S2Se6TaW3 (Pm)
functional: GGA-PBE
mean density of states in a window of roughly ±0.4 eV centred on EF: 0.236 states/eV per atom

CoO2Zn (P-4m2)
functional: AM05
remark: doubtful
mean density of states in a window of roughly ±0.4 eV centred on EF: 0.446 states/eV per atom